Calculated properties

We ran LAK on SnAl2GeP4 (Fmm2) (remark: doubtful: it includes the strain energy of another functional's geometry) and found that its enthalpy of formation is -0.2 eV atom⁻¹.